crystal  symmetry  system  theory  remark  result
clean Si(111)-2×2 with adatoms  -  band of the scissor of SiH2 bonded to two Si (one mode per cell) at the reacting site after the step Si2H6(g) → Si2H5* + H* (at an adatom and the nearest rest atom (bare Si and bare Si)), simulation cell of 1.5 nm²  rev-vdW-DF2  the product may have lower forms  vibrational frequency in the harmonic approximation 879 cm-1
β-Si₃N₄(0001) with 6.0 NH₂/nm² and 6.0 NH/nm²  -  band of the symmetric N-H stretch of hydrogen-bonded NH2 bonded to Si (one mode per cell) at the reacting site after the step N-H* + HfCp(NMe2)3 → N-Hf(C5H5)(NMe2)2* + HNMe2, simulation cell of 1.5 nm²  r2SCAN+rVV10  such values missed their lab check in r2SCAN+rVV10; the product may have lower forms  vibrational frequency in the harmonic approximation 3438 cm-1; harmonic frequency of the deuterated isotopologue (D replacing H) 2487 cm-1
α-cristobalite SiO2(101) with 4.9 single silanols per nm²  -  band of the skeletal bend at CH bonded to two C (the lower in wavenumber of 2 such; one mode per cell) at the reacting site after the step O-H* + SiPh(OMe)3 → O-SiPh(OMe)2* + MeOH, 1.6 nm² cell  DFT (PBEsol)  such values missed their lab check in r2SCAN+rVV10; the product may have lower forms  vibrational frequency in the harmonic approximation 606 cm-1
4H-silicon carbide  -  boron-on-silicon substitution adjacent to the hydrogen interstitial (B_Si–Hᵢ), 4H polytype, charge 0, C3v symmetry, local vibrational mode: the 3rd highest of 3, a bend or wag of H across its bond to C, 2-fold degenerate, in a phonon gap  RPBE at r2SCAN's lattice  its lab check passed, but had no case like this  harmonic vibrational frequency (96-site supercell, single k-point) 631 cm-1
beta-gallium oxide  C2/m  hydrogen interstitial adjacent to the oxygen self-interstitial (Hᵢ–Oᵢ), charge -1, C1 but nearly Cs symmetry, local vibrational mode: the highest of 5, mainly a stretch of O-H  HSE06 at r2SCAN's lattice  rough, as the stretch pulls hard on its neighbours  vibrational frequency in the harmonic approximation 2990 cm-1
HfZrO4  Pc  C on O's site next to interstitial H, polar orthorhombic phase, Hf and Zr in alternate (001) planes, charge +1, at a 3-fold site of O, C1 symmetry, local vibrational mode: the highest of 4, mainly a stretch of C-H  DFT (r2SCAN)  the structure may be metastable in r2SCAN  vibrational frequency in the harmonic approximation 3052 cm-1; ω_harm (defect H → D) 2235 cm-1; harmonic vibrational wavenumber after ¹²C → ¹³C isotopic substitution of the defect's C 3044 cm-1
gaseous ZrHCl2  -  name: dichlorohydridozirconium  ωB97X-D3(BJ)  -  harmonic vibrational wavenumber (mode 1 of 6, in increasing order) 89 cm-1; harmonic vibrational wavenumber (mode 2 of 6, in increasing order) 98 cm-1; harmonic vibrational wavenumber (mode 3 of 6, in increasing order) 387 cm-1; harmonic vibrational wavenumber (mode 4 of 6, in increasing order) 390 cm-1; harmonic vibrational wavenumber (mode 5 of 6, in increasing order) 540 cm-1; harmonic vibrational wavenumber (mode 6 of 6, in increasing order) 1644 cm-1
gaseous Zr(OH)  -  name: hydroxozirconium  ωB97X-D3(BJ)  -  harmonic vibrational wavenumber (mode 1 of 4, in increasing order) 265 cm-1; harmonic vibrational wavenumber (mode 2 of 4, in increasing order) 284 cm-1; harmonic vibrational wavenumber (mode 3 of 4, in increasing order) 755 cm-1; harmonic vibrational wavenumber (mode 4 of 4, in increasing order) 3995 cm-1